DFT results

[r2SCAN meta-GGA] La3Bi6SbAs2 [#12], +1% equibiaxial strain in (010): cell volume per atom = 30 Å^3/atom
[MACE-MPA-0 (machine-learned potential)] Cs4Cd2Se3S [Cm]: cell volume per atom = 39 Å^3/atom